hydroxylated monoclinic HfO₂(001) (bridging OH density 7.6 nm⁻²), band of the bend of OH bonded to two Hf (the 2nd highest in wavenumber of 4 such; one mode per cell) at the reacting site after the step O-H* + HfCl4 → O-HfCl3* + HCl, 1.1 nm² supercell by r2SCAN+rVV10 (remark: not checked against measurements; the product may have lower forms) => infrared intensity I_⊥ (per cell, field perpendicular to the surface plane) 0.9 km/mol
TiO₂(001) (anatase, hydroxylated, terminal OH at 4.7 nm⁻²), surface Ti atom (bonded to 5 O, and to Br of the adsorbate; 1.6 Å below the adsorbate-free surface's top heavy atom; one of 4 alike) beside intact adsorbed HfBr4, θ = 0.78 nm⁻² by r2SCAN ΔSCF on r2SCAN+rVV10 geometries (remark: its lab check passed, but had no case like this; the real surface's full reconstruction is left out; less sure for a transition metal in a compound) => Ti 2p3/2 core-level shift excluding final-state screening, relative to the same line of the substrate -0.51 eV
a Si vacancy near the interface of Al2O3 on 4H-SiC(0001), 5.9 Å into the 4H-SiC from interface 1, the Si face, (0001), of 4H-SiC against Al2O3, at a site bonded to 4 C by HSE06 (remark: one site in one model; this method missed its lab check) => E_vert(-1 → -2) − E_V in 4H-SiC 2.75 eV, Franck-Condon relaxation energy in charge state -2 after the vertical transition from -1 0.35 eV, E_vert(-2 → -1) − E_V in 4H-SiC 2.04 eV, Franck-Condon relaxation energy in charge state -1 after the vertical transition from -2 0.37 eV, ΔQ (-1/-2) 0.9 amu^½ Å
vapor-phase GeH₂ insertion into a bond of AlCl₃ producing Al(GeH₂Cl)Cl₂ by ωB97M-V//ωB97X-D3(BJ) (remark: the bond is only partly broken in the product) => enthalpy change from reactants to products at 298 K -112.6 kJ mol⁻¹, ΔG of reaction at 100 °C and 1 bar -57.5 kJ mol⁻¹, ΔG of reaction at 200 °C and 1 bar -42.4 kJ mol⁻¹, ΔG of reaction at 300 °C and 1 bar -27.5 kJ mol⁻¹, ΔG of reaction at 400 °C and 1 bar -12.7 kJ mol⁻¹
gaseous V(NCO)4⁻, triplet, anion of: tetrakis(isocyanato)vanadium by ωB97X-D3(BJ) => q_Hirshfeld(V) 0.60 e, Hirshfeld charge on each isocyanato ligand -0.40 e, Hirshfeld atomic spin population of vanadium 1.72, Hirshfeld spin population on each isocyanato ligand 0.07
hydroxylated α-Al₂O₃(0001) (15.3 bridging OH nm⁻²), reaction O-H* + ZnMe2 → O-ZnMe* + CH4 (first ligand exchange), 1.37 nm² surface cell by r2SCAN+rVV10 => ZPE(TS) − ZPE(adsorbed reactants) -0.13 eV, ΔZPE‡ relative to the separated reactants -0.09 eV, ΔE_ZPE for reactant adsorption before reaction 0.04 eV, zero-point energy correction to the reaction energy (separated reactants to separated products) -0.01 eV
OH* on bixbyite In₂O₃(111) fluorinated to 10.1 F per nm², coverage 0.56 × 10¹⁴ cm⁻², molecular state by r2SCAN+rVV10 (remark: one of several forms of this termination; a bond of the surface opens) => net Bader charge of the adsorbate 0.04 e, adsorption-induced vacuum level shift -0.16 eV, size of the Hirshfeld-partitioned spin moment on the adsorbed species 0.94 μ_B
H_i near the a-ZrO₂/a-Al₂O₃ interface, depth of 4.2 Å in amorphous ZrO₂ from interface 2, 1 O neighbor(s) in charge state +1, 2 Zr neighbor(s) in charge state -2 by HSE06 (remark: one site in one model; a metastable level; the glass itself may hold the carrier; the H stays a proton, with its electrons on the stack's own atoms; this method missed its lab check; includes rebonding) => ε_vert(0→+1) − E_VBM(a-ZrO₂) 3.36 eV, Franck-Condon relaxation energy in charge state +1 after the vertical transition from 0 1.25 eV, ΔQ (+1/0) 13.2 amu^½ Å
gaseous InCl(PH3), name: chloro(phosphine)indium by G0W0@ωB97X-D3(BJ)//ωB97X-D3(BJ) (remark: not checked against measurements) => ionisation energy of occupied level 2, counted from the highest, degenerate levels grouped 10.2 eV, ionisation energy of occupied level 3, counted from the highest, degenerate levels grouped 10.5 eV, ionisation energy of occupied level 4, counted from the highest, degenerate levels grouped 11.0 eV, ionisation energy of occupied level 5, counted from the highest, degenerate levels grouped 13.0 eV, ionisation energy of occupied level 6, counted from the highest, degenerate levels grouped 14.2 eV, ionisation energy of occupied level 7, counted from the highest, degenerate levels grouped 21.2 eV
α-cristobalite SiO₂(101) surface with 4.9 single silanol groups per nm², band of the O-H stretch of hydrogen-bonded OH bonded to Si (the lower in wavenumber of 2 such; one mode per cell) at the reacting site after the step Ru(chd)(CO)3 → Ru(chd)(CO)2* + CO (chd = 1,3-cyclohexadiene), 1.6 nm² supercell by rev-vdW-DF2 (remark: the product may have lower forms) => avg. bond length (stretching bonds) 0.980 angstrom
clean W(110), ordered monolayer of the thiol C6HF5S (R-SH → RS* + ½ H2, R = pentafluorophenyl), areal density 2.83 nm⁻², 1-molecule supercell by optB88-vdW on rev-vdW-DF2 geometries (remark: not checked against measurements; noisy by about 0.05 eV) => substrate work function before coating 5.06 eV
MoOCl₃* dissociation to MoOCl₂* + Cl* over Si-precovered, Si-terminated Mo₃Si(110) (17.7 adatoms/nm²), 1.35 nm² surface supercell by optB88-vdW//rev-vdW-DF2 (remark: the same calculation in rev-vdW-DF2 missed its lab check on clean surfaces' barriers; the surface itself rearranges; an adsorbed state may be short-lived; the layer rearranges into a higher form than its reference, and a lower one may exist; the search may have missed a lower arrangement of the layer; only an estimate, as no saddle converged) => E_TS − E_IS, with the adsorbed reactant as initial state 0.03 eV
H-decorated V_O near the interface between Al₂O₃ and GaN(0001), interface 1, GaN (0001) (Ga face)/amorphous Al₂O₃, d = 1.1 Å into the Al₂O₃ by HISS (remark: one site in one model; not checked against measurements) => binding energy with respect to atomic H (positive = exothermic binding), q = 0 → 0 2.28 eV
gaseous AlMe2(OCH2CF3), name: dimethyl(2,2,2-trifluoroethoxo)aluminium by G0W0@ωB97X-D3(BJ)//ωB97X-D3(BJ) (remark: not checked against measurements) => ionisation energy of occupied level 8, counted from the highest, degenerate levels grouped 15.3 eV, ionisation energy of occupied level 9, counted from the highest, degenerate levels grouped 15.6 eV, ionisation energy of occupied level 10, counted from the highest, degenerate levels grouped 16.2 eV, ionisation energy of occupied level 11, counted from the highest, degenerate levels grouped 16.8 eV, ionisation energy of occupied level 12, counted from the highest, degenerate levels grouped 17.1 eV, ionisation energy of occupied level 13, counted from the highest, degenerate levels grouped 19.0 eV
reaction Ni(acac)2(g) + CH3CH2OH(g) → Ni(s) + 2 Hacac(g) + CH2CHOH(g), Hacac: acetylacetone (enol), acac: acetylacetonate by CCSD(T) with measured sublimation enthalpies => ΔH_r at 298 K 1.04 eV
CH₃CH₂OH on CO-precovered Ru(0001) (9.8 CO/nm²), 1.02 nm² surface supercell by rev-vdW-DF2 (remark: this method missed its lab check on clean surfaces) => binding energy to the surface (negative if bound) -1.10 eV, change in E_ads with respect to the pristine surface (positive = less strongly bound) -0.26 eV
substitutional niobium impurity on a host site 0.7 Å below the stepped (211) face of iridium by BEEF-vdW on rescaled rev-vdW-DF2 geometries (remark: the same calculation in rev-vdW-DF2 missed its lab check on pure metals) => formation energy of substitutional Nb on the Ir site (referenced to the elemental solids) -1.92 eV, segregation energy ΔE_seg referenced to a like site 4.6 Å beneath the surface (negative values favour this site) -0.11 eV
Sb incorporated in place of trivalent C (bonded to three Si) near the interface between SiO₂ and basal-plane 4H-SiC, depth 1.0 Å in the 4H-SiC, SiO₂ on C-face (000-1), interface 2 by HSE06 (remark: one site in one model; shallow levels aren't counted; its depth differs with its charge) => equilibrium defect charge at E_F − E_V = 0, referenced to the 4H-SiC valence band 1 e, q at E_F = E_CBM (4H-SiC) 0.00 e
GaN, Li-Sn pair (Li_{Ga}–Sn_{Ga}), charge -1, Cs symmetry, local vibrational mode: the 2nd highest of 9, mostly of atoms other than the defect's Li by PBEsol at r2SCAN's lattice (remark: may lie within the host's longitudinal optical band) => ω_harm 734 cm⁻¹
cubic Y2O3 (Ia-3), interstitial O next to interstitial O, charge -1, spin 1/2, about C1 symmetry, nucleus: O with 1 O at 2.22 Å and 4 Y at 2.26 to 2.36 Å, 2.22 Å from the atom with the most spin by r2SCAN on HSE06 geometries (remark: this charge is never the stable one) => electric quadrupole interaction constant eQV_zz/h of O-17 -5.74 MHz, ∫(ρ↑ − ρ↓) dV over the atom's Voronoi cell 0.371 electrons
surface reaction AlI₃* → AlI₂* + I* over Al-terminated Al₃Ti(110) with a preadsorbed I density of 6.4 per nm², 1.4 nm² surface supercell by harmonic transition-state theory on optB88-vdW//rev-vdW-DF2 (remark: the same calculation in rev-vdW-DF2 missed its lab check on clean surfaces' barriers; the layer rearranges into a higher form than its reference, and a lower one may exist; an adsorbed state may be short-lived; it may split as it lands; the layer has a lower arrangement that the search missed; the surface itself rearranges; only an estimate, as no saddle converged; may be too fast, as any rise to the separated fragments isn't counted; the reactant is unbound in this method, so this means little) => log₁₀ of the forward rate constant k_f (s⁻¹) at 200 °C 6.8, log₁₀ of the forward rate constant k_f (s⁻¹) at 300 °C 7.7, log₁₀ of the forward rate constant k_f (s⁻¹) at 400 °C 8.4
bare NiAl(110), ordered monolayer of the carboxylic acid C7H5F9O2 (R-COOH → RCOO* + ½ H2, R = 1H,1H,2H,2H-perfluorohexyl), 3.46 molecules per nm², 2 per cell by BEEF-vdW on rev-vdW-DF2 geometries (remark: this kind of calculation missed its lab check; such changes were mostly too negative) => coating-induced work function change -0.08 eV
solid Mg2(C9H20NSi)4 (C9H20NSi has SMILES C[Si](C)(C)[N-]C1CCCCC1), crystal of discrete molecules packed in P-1, 1 f.u. in the primitive cell by PBE0-D4//rev-vdW-DF2 (remark: the same calculation in rev-vdW-DF2 missed its lab check on differences between like compounds; melting and decomposition are ignored; this method overstates metal-organics' vapor pressures, on average over tenfold; a very soft mode may overstate the entropy and pressure) => log₁₀[p_vap(25 °C)/Pa] -9.8, log₁₀[p_vap(225 °C)/Pa] 2.4, log₁₀[p_vap(275 °C)/Pa] 4.1, log₁₀[p_vap(325 °C)/Pa] 5.5, T_sub at a vapor pressure of 1 Torr 491 K
hafnon (HfSiO₄), substitutional Ti on the Hf site, total magnetization (μB): 1 for q = +1, 0 for q = 0 by HISS + one-dimensional multiphonon theory with HSE06 coupling (remark: the carrier changes its orbital on the way; from an extrapolated curve; such values missed their lab check badly, and real capture can be far faster) => σ_p(T = 300 K) for direct multiphonon capture of a hole at a defect of charge 0 6.1e-17 cm²
amorphous InGaO_x (In/Ga = 1/5), H atom (neighbours Ga at 1.54 Å (which has 3 O), In at 2.33 Å (5 O); nearest O at 2.43 and 2.69 Å) at an O vacancy holding two H (charge 0; as two H on metals; the missing O was bonded to 1 In and 2 Ga; nearest metals Ga at 2.0 Å, In at 2.0 Å, Ga at 2.4 Å, Ga at 3.0 Å and Ga at 3.2 Å) by LAK on r2SCAN geometries (remark: such values missed their lab check, which had only other elements; a learned potential made the glass) => NQCC C_Q for ²H 0.091 MHz, quadrupolar asymmetry parameter η_Q 0.17
the reaction Mo(N(CH3)2)4* → Mo(CH3NCH2)(N(CH3)2)3* + H* on Si-terminated tetragonal MoSi2(112) by optB88-vdW//rev-vdW-DF2 (remark: this method puts whole depositions too far uphill) => ΔE of reaction with adsorbates at infinite separation -0.37 eV
reaction Co(iPr-dad)2* → Co(iPr-dad)* + iPr-dad* on Co/Si-terminated CoSi2(110), iPr-dad: 1,4-diisopropyl-1,4-diazabutadiene by RPBE//rev-vdW-DF2 (remark: the reactant is unbound in this method, so this means little) => E_TS − E_IS, with the adsorbed reactant as initial state 1.53 eV
cubic (B1) Al₀.₆₇Sc₀.₃₃N with 2.08% cation-site Hf and 2.08% anion-site C substitution, σ = 0, single SQS configuration, Al₃₁Sc₁₆HfCN₄₇ by HSE06 on r2SCAN+rVV10 geometries (remark: the same calculation in r2SCAN+rVV10 missed its lab check) => ΔE vs. wurtzite (B4) 105.0 meV per formula unit
tetragonal (P42/nmc) ZrO2 with Ca on 6.25% of the cation sites and Ta on 12.5% of the cation sites, stress-free, one quasi-random Zr26Ta4Ca2O64 cell by HSE06 (remark: not checked against measurements; the tetragonal cell is distorted, and is tetragonal only on average; the cell is held, and may deform if free) => average high-frequency dielectric constant ε_∞ 4.61
substitutional fluorine impurity (F_O) in an amorphous oxide of Ga and Zn in the atomic ratio 1:5, in place of an O atom that was bonded to Ga at 1.80 and 1.82 Å and Zn at 1.96 Å, Fermi level at the bottom of the conduction band, with 1/2 F₂ and 1/2 O₂ as references by HSE06 (relaxed in HSE06) (remark: a learned potential made the glass; not checked against measurements; one site in one model; includes a lasting rearrangement of the glass) => defect formation energy, q = +1 -0.82 eV
Br adatom on free-standing monolayer 2H-MoSe₂ by HSE06 (remark: not checked against measurements) => neutral defect formation energy relative to bulk Br 0.63 eV
Si2N2O (Cmc21), sinoite structure, axes c < b < a, in shear on (001) along [010], other stresses relaxed by r²SCAN => shear force per unit deformed area at 21% shear strain 24.3 GPa, shear force per unit deformed area at 22.8% shear strain 24.7 GPa, shear force per unit deformed area at 23.2% shear strain 24.6 GPa, shear force per unit deformed area at 23.6% shear strain 24.4 GPa, shear force per unit deformed area at 24.1% shear strain 24.1 GPa, shear force per unit deformed area at 24.5% shear strain 7.04 GPa